| compound | symmetry | case | functional | result |
|---|---|---|---|---|
| Mg2ScO3 | Immm, no. 71 | partner: Mg(0001), face: (0 1 0) | r2SCAN+rVV10 | work of adhesion to Mg(0001) by r2SCAN+rVV10 1.59 J/m² |
| Hf2NiAl3 | R-3m, no. 166 | - | r2SCAN+rVV10 | work of adhesion to Mg(0001) by r2SCAN+rVV10 2.29 J/m² |
| ordered Ga0.75Al0.25P | I-42m, no. 121 | - | r2SCAN+rVV10 | work of adhesion to Mg(0001) by r2SCAN+rVV10 1.12 J/m²; energy of the interface with Mg(0001) by r2SCAN+rVV10 0.68 J/m²; wetting ratio with Mg(0001) by r2SCAN+rVV10 0.788 |
| Zr2GeTe | R3m | - | r2SCAN+rVV10 | work of adhesion to Mg(0001) by r2SCAN+rVV10 1.41 J/m²; wetting ratio with Mg(0001) by r2SCAN+rVV10 0.994 |
| Hf3S | Cmcm, no. 63 | - | r2SCAN+rVV10 | work of adhesion to Mg(0001) by r2SCAN+rVV10 1.74 J/m²; energy of the interface with Mg(0001) by r2SCAN+rVV10 0.59 J/m²; wetting ratio with Mg(0001) by r2SCAN+rVV10 1.232 |
| Ca2ScO3 | Immm, no. 71 | - | r2SCAN+rVV10 | work of adhesion to Mg(0001) by r2SCAN+rVV10 1.30 J/m²; energy of the interface with Mg(0001) by r2SCAN+rVV10 0.23 J/m²; wetting ratio with Mg(0001) by r2SCAN+rVV10 0.92 |